r²SCAN+rVV10 predicts that LiTlMg2Zn4S8 (Pmn21, No. 31) has an energy of formation of -1.08 eV per atom.